DFT results

* AlGaNa2Se4 in I-42m, tetragonal: DFT (PBEsol) static dielectric constant ε0 13.3
* CdAl4N4Te in R3m: DFT-LDA ΔHf -1.24 eV/atom
* BeCd3Se3Te in R3m, rhombohedral: MS2 (remark: doubtful: it includes the strain energy of another functional's geometry) ΔHf -0.55 eV/atom
* Al4As2BSb3 in R3m, rhombohedral: DFT (PBEsol) ΔHf 0.07 eV/atom
* Ag2In2SeTe5Zr2 in Pm, monoclinic: DFT (PBEsol) K0 32 GPa
* Ti6O in P-31m, -1% biaxial strain in the (11-20) plane: GFN1-xTB (tight binding) minimum optical phonon frequency ω_min at the Γ point (imaginary modes negative) 159.9 cm^-1
* HfZrTiTeSe5 in P1, on the lattice of HfZrTiTeS5: r2SCAN+D3(BJ) (remark: without LO-TO splitting) ω_max(Γ) 274 cm^-1
* AsBa3Be3H3P2 in R3, rhombohedral: r2SCAN meta-GGA static dielectric constant ε0 14.2